Computed values

- O vacancy with added H near the interface of monoclinic HfO2(001) on amorphous SiO2, 1.5 Å inside the m-HfO2 layer, measured from interface 1: DFT-HSE06 (remark: one site in one model; the defect moves or rebonds away from this site; includes a wider rearrangement of the stack; not checked against measurements) binding energy (positive if bound) relative to interstitial H 4.7 Å into the monoclinic HfO2 (Fermi level at the CBM of monoclinic HfO2) 0.20 eV